First-principles data

Q: What does scalar-relativistic r²SCAN give for an isolated pair of neutral Ar and Cu atoms (lowest electronic state found, classical scattering by the repulsive part of the potential, Cu striking Ar at rest, by laboratory energy) (remark: not checked against measurements)?
A: The nuclear stopping cross section at 259 eV is 386 eV Å², the nuclear stopping cross section at 777 eV is 683 eV Å², the nuclear stopping cross section at 2591 eV is 1210 eV Å² and the nuclear stopping cross section at 7772 eV is 1750 eV Å².

Q: What does r2SCAN give for the Σ43 (761)[-111] symmetric tilt grain boundary in fcc Al?
A: The radius of the largest empty sphere, measured to the nearest atom center is 2.15 Å.

Q: What does ωB97M-V//r²SCAN+rVV10 give for the reaction O-H* + Ru(tmm)(CO)3 → O-Ru(CO)3(tmm·H)* (Ru(tmm)(CO)3 = tricarbonyl(trimethylenemethane)ruthenium) at a full inhibitor layer of butylphosphonic acid (bound by BuPO3H2 + OH* → PC4H10O3* + H2O; 3.3 per nm²), less one molecule per cell, on non-crystalline HfO2 with 6.7 surface OH groups per square nanometer (surface cell area 1.19 nm²) (remark: not checked against measurements; from a constrained structure, not a true saddle; one patch of a glass that a learned potential made; the true top may be higher)?
A: The transition-state level, with the zero of energy at the separated reactants is 0.48 eV, the transition-state energy relative to the adsorbed state is 1.25 eV and the TS energy on the inhibited surface relative to that on the uninhibited surface, each at its best site is -0.07 eV.

Task: estimate the PBEsol result for ZrO2:Ti (Pca2₁, Ti on 3.12% of cation sites) (zero stress, single Zr31TiO64 SQS, homogeneous polarization switching via Pbcm, O ions crossing the cation planes) (remark: the same calculation in r2SCAN+rVV10 missed its lab check; real films switch at far lower fields).
Answer: intrinsic coercive field from max. dE/dP along the path, forward switching 13.7 MV/cm and E_c (intrinsic, max. path slope, backward) 13.7 MV/cm

Q: What does r2SCAN give for an H atom (neighbours In at 1.89 Å (which has 5 O), In at 2.01 Å (4 O); nearest O at 2.58 and 2.60 Å) at an O vacancy holding two H (charge 0; as two H on metals; the missing O was bonded to 3 In and 1 Zn; nearest metals Zn at 1.9 Å, In at 2.2 Å, In at 2.2 Å, In at 2.3 Å and Zn at 3.0 Å) in amorphous InGaZnO4 (remark: such values missed their lab check, which had only other elements; a learned potential made the glass)?
A: The C_Q(²H) is 0.053 MHz and the asymmetry parameter of the nuclear quadrupole interaction is 0.17.

Task: estimate the r²SCAN+rVV10 result for P42/nmc tetragonal Hf0.5Zr0.5O2:(Nb,N), Nb on 12.5% of cation sites, N on 6.25% of anion sites (zero external stress, random alloy modelled by one Hf14Zr14Nb4O60N4 SQS) (remark: this method missed its lab check).
Answer: energy relative to the polar o-phase (Pca2_1) 43.8 meV per formula unit

Task: estimate the HSE06 + Boltzmann transport with a constant relaxation time result for α-NaHg (crystal structure from r2SCAN, cell edges c, a, b in order of increasing length) (remark: the same calculation in r2SCAN missed its lab check on Hall coefficients for a constant mean free path; so anisotropic that a polycrystal's value can lie far from the mean).
Answer: ordinary Hall coefficient R_0 at 295 K in a weak field parallel to a (negative for electron-like carriers) -2.34 ×10⁻¹⁰ m³/C, weak-field ordinary Hall coefficient at 295 K with the magnetic field along the b axis -2.67 ×10⁻¹⁰ m³/C, ordinary part of the weak-field Hall coefficient at 295 K for H//c (R_H < 0 if electron-like) -2.37 ×10⁻¹⁰ m³/C and ordinary ⟨R_H⟩ (295 K, B → 0, orientation average) -2.46 ×10⁻¹⁰ m³/C

Q: What does r²SCAN+rVV10 give for the reaction Si-Si + H2 → Si-H + H-Si of one molecule with one Si-Si bond in a-Si:H with 10 at.% H (H12Si108 model) (for cleavage of one 2.34 Å bond selected for a low saddle-point energy, between the attacked Si (bonded to 4 Si) and the leaving Si (bonded to 4 Si, at 93°, 104° and 139° to the bond)) (remark: this method missed its lab check on reaction energies; a learned potential made the glass; some cells of the glass have a lower form)?
A: The energy of reaction from the separated gas molecule and glass, negative when energetically favored is 0.19 eV.

Q: What does r²SCAN+rVV10//rev-vdW-DF2 give for the reaction RuSi(s) + SiH2Cl2(g) → 1/2 Ru2Si3(s) + 1/2 SiCl4(g) + H2(g) (remark: not checked against measurements)?
A: The electronic energy of reaction is -0.33 eV, the thermodynamic driving force as ΔG of reaction at 200 °C, each gas at 1 bar is -0.50 eV, the thermodynamic driving force as ΔG of reaction at 300 °C, each gas at 1 bar is -0.53 eV and the thermodynamic driving force as ΔG of reaction at 400 °C, each gas at 1 bar is -0.56 eV.

Q: What does PBEsol give for an anatase TiO2 supercell of 16 formula units with 1 La and 1 Ta substituting for Ti (most stable configuration found, fully relaxed cell, C2 symmetry, ideal anatase axes with a ≤ b) (remark: the same calculation in r2SCAN+rVV10 missed its lab check; the cell is polar, so this may be a frozen ferroelectric's response)?
A: The soft TO mode frequency for E ∥ a is 242 1/cm, the soft-mode frequency along the b axis is 242 1/cm, the polar soft-mode frequency ω_SM along c is 313 1/cm, the relative weight of the soft mode in the phonon part of the permittivity (E ∥ a) is 0.14, the soft-mode dielectric strength normalised to the sum over all polar phonons (E ∥ b) is 0.14 and the c-axis soft-mode contribution normalized to the c-axis ionic dielectric constant is 0.11.

Q: What does r2SCAN give for N at a vacancy trap site in Ti (No. 194) (N coordinated by 6 Ti) (remark: rough, from a coarse k-mesh)?
A: The relaxation volume ΔV_rel is -0.3 Å^3.

Q: What does HSE06 give for an O vacancy holding two H in amorphous In-Ga oxide (In:Ga = 1:5) (mean over sites, Fermi level at the conduction band minimum, against ½O2 and ½H2) (remark: a learned potential made the glass; not checked against measurements)?
A: The formation energy in charge state +2 is 4.04 eV and the formation energy in charge state 0 is 4.10 eV.

Q: What does r²SCAN-D4//ωB97X-D3(BJ) give for the reaction Rh(CO)(NO)(g) → Rh(CO)(g) + NO(g) (remark: not checked against measurements)?
A: The bond dissociation energy (BDE) at 0 K is 2.90 eV.

Task: estimate the r²SCAN+rVV10 result for anatase TiO2 with 1 Zn for Ti and 1 O vacancy in 8 formula units (lowest arrangement found, stress-free, space group Cm, the ideal anatase cell's axes a ≤ b) (remark: this method missed its lab check; the cell is polar, so this may be a frozen ferroelectric's response).
Answer: soft TO mode frequency for E ∥ a 176 1/cm, soft-mode frequency along the b axis 47 1/cm, polar soft-mode frequency ω_SM along c 280 1/cm, relative weight of the soft mode in the phonon part of the permittivity (E ∥ a) 0.18, soft-mode dielectric strength normalised to the sum over all polar phonons (E ∥ b) 0.12 and c-axis soft-mode contribution normalized to the c-axis ionic dielectric constant 0.14

Q: What does HISS give for N on O's site in amorphous In-Ga-Zn oxide (In:Ga:Zn = 2:1:1) (at an O site originally bonded to In at 2.10 Å, In at 2.17 Å, In at 2.19 Å, In at 2.38 Å) (remark: a learned potential made the glass; not checked against measurements, and a related check on crystals missed; a single hole may be bound too weakly; one site in one model; includes a lasting rearrangement of the glass)?
A: The trap depth E_c − E_t (+/0) is 1.47 eV and the trap level E_t − E_v (+/0) is 1.91 eV.

Task: estimate the rev-vdW-DF2//r²SCAN+rVV10 result for the reaction Zn(CH3CN)* + 2 F* → Zn vacancy + ZnF2(CH3CN)(g) at a top Zn atom (originally bonded to 4 F and 1 O) on (10-10) surface of fluorinated wurtzite-type ZnO, 11.9 F atoms/nm² (1.34 nm² supercell) (remark: not checked against measurements; the surface is metastable, as it has a lower form).
Answer: E_des of the etch product 2.45 eV